Crystal & Space group & Method & Remark & Result \\
\hline
Co$_2$GaTi$_3$ & No. 123 & MS-B86bl & - & formation energy from the elements -0.41 eV per atom \\
IrLiSnTi & No. 216 & r²SCAN+D3(BJ)-ATM & - & mean electronic dielectric constant ε$_∞$ 17.66; static refractive index n(0) averaged over directions 4.202; birefringence n$_∥$ − n$_⊥$ relative to the optic axis 0.000 \\
BiS$_6$Sb$_3$ & No. 6 & LDA & doubtful: the gap is so narrow that the bands may be crossed or inverted & calculated lowest direct band-gap energy E$_{dir}$ 0.070 eV \\
SrBe2PAs & I4mm & PBEsol & - & Debye temperature from elastic constants 389.2 K \\
AgNbNiTa & No. 99 & r²SCAN & - & volumetric mass density 11.40 g/cc; average nearest-neighbor distance ⟨d$_{NN}$⟩ 2.669 Å; unit-cell parameter a 3.158 Å; unit cell dimension c 6.430 Å; avg. NN distance at the Ag site (9 neighbors) 2.786 Å \\
B2 InPd & - & HSEsol & without LO-TO splitting & highest phonon wavenumber at q = 0 (without LO–TO splitting) 148 cm-1 \\
Al$_5$As$_3$P$_2$ & No. 5 & r²SCAN & - & unit-cell parameter a 12.51 Å; b lattice parameter 5.597 Å; unit cell dimension c 8.847 Å; volumetric mass density 3.196 g/cc; average nearest-neighbor distance ⟨d$_{NN}$⟩ 2.401 Å; angle between the a and c axes of the conventional cell 135.0 deg \\
AuCaMnSi$_2$ & No. 119 & optB88-vdW & - & N(E) within ~0.2 eV of E$_F$ 0.581 states/eV per atom; spin polarisation near the Fermi level -15.49 %; maximum spin magnetic moment on a single atom 3.087 μB \\